[PW91] (001)-oriented huebnerite MnWO4 surface, 7.5 Å thick film: E_vac − E_CBM = 4.5 eV
[r²SCAN] SiO2, slab cut parallel to the (100) plane, roughly 13 angstroms thick: E_vac − E_CBM = 3.7 eV
[revPBE] (110)-oriented 3C-AlN surface, 10.8 Å thick film: E_vac − E_CBM = 2.8 eV; vs measured: AlN (wurtzite, P63mc): electron affinity = 1.9 eV (298 K)
[revPBE] (100)-oriented tetragonal HfO2 surface (P42/nmc), 5.4 Å thick film: E_vac − E_CBM = 2.1 eV; vs measured: HfO2 (phase not stated): electron affinity = 2.5 eV
[PBE] GeSiO4 (C2221), (110) surface, 10.0 Å film: E_vac − E_CBM = 4.7 eV
[PBE+D3(BJ)] rhombohedral AgP2BiSe6 (R-3), freestanding sheet, number of layers: 1 (remark: doubtful): E_vac − E_CBM = 4.2 eV
[LDA] (010)-oriented orthorhombic Cs3OCl surface (Pnma), 9.0 Å thick film: E_vac − E_CBM = 0.6 eV
[WC] (0001)-oriented alpha-Rh2O3 surface, 7.0 Å thick film: E_vac − E_CBM = 4.6 eV
[RPBE] (100)-oriented orthorhombic ordered AlP0.2As0.8 surface (Imm2), 6.0 Å thick film: E_vac − E_CBM = 4.8 eV
[HSE06@PBE] (11-20)-oriented trigonal ordered AlP0.5As0.5 surface (P3m1), 7.8 Å thick film: E_vac − E_CBM = 3.6 eV
[HSE06] (11-20)-oriented trigonal ordered Cd0.5Hg0.5Se surface (P3m1), 8.7 Å thick film: E_vac − E_CBM = 4.2 eV
[PBE+D3(BJ)] Sb2STe2, sheet: E_vac − E_CBM = 4.2 eV
[r2SCAN+rVV10] (001)-oriented monoclinic TiGe2O6 surface (C2), 17.6 Å thick film: E_vac − E_CBM = 4.1 eV
[r²SCAN] ordered GaTe0.5Se0.5, freestanding sheet (remark: doubtful): E_vac − E_CBM = 3.7 eV
[HSE06@PBE] monoclinic ordered WSe0.5Te1.5 (C2/m), freestanding sheet, 2-layer stack: E_vac − E_CBM = 3.2 eV
[LAK] (110)-oriented c-BN surface, 8.9 Å thick film: E_vac − E_CBM = 3.7 eV; vs measured: BN (cubic, F-43m): electron affinity = -0.3 eV
[HSE06] Sb2Te3, freestanding sheet: E_vac − E_CBM = 4.3 eV
[PBEsol] (110)-oriented tetragonal Pb3Se2Te surface (I4/mmm), 12.5 Å thick film: E_vac − E_CBM = 3.7 eV
[PBE] (11-20)-oriented trigonal Al3PAs2 surface (P3m1), 7.9 Å thick film: E_vac − E_CBM = 4.2 eV
[HSEsol] (11-20)-oriented hexagonal WO3 surface (P6/mmm), 8.6 Å thick film: E_vac − E_CBM = 6.2 eV; vs measured: WO3 (P21/c): electron affinity = 6.4 eV
[LAK] (110)-oriented cubic TiCoBi surface (F-43m), 6.3 Å thick film: E_vac − E_CBM = 4.0 eV
[PBEsol] (110)-oriented chalcopyrite CuInSe2 surface, 8.2 Å thick film: E_vac − E_CBM = 4.4 eV; vs measured: CuInSe2 (I-42d): electron affinity = 4.58 eV
[PBEsol] HfSiO4 (I41/amd), (110) surface, 4.6 Å film: E_vac − E_CBM = 3.8 eV
[r²SCAN] (010)-oriented orthorhombic SnO2 surface (Pbca), 4.8 Å thick film: E_vac − E_CBM = 5.7 eV; vs measured: SnO2 (P42/mnm): electron affinity = 4.8 eV